HSE06 hybrid DFT run on BN (F-43m), N on B's site, charge +1, spin 1/2, about C3v symmetry, nucleus: B with 4 N at 1.54 to 1.57 Å, 4.22 Å from the atom with the most spin, mean of 3 alike finished: e²qQ/h for ¹¹B = 0.57 MHz, η_Q = 0.30, Voronoi spin population of the atom = 0.006 electrons, l = 0 projected spin population in the atom's PAW sphere = 0.001 electrons, l = 1 component of the spin population in the atom's PAW sphere = 0.003 electrons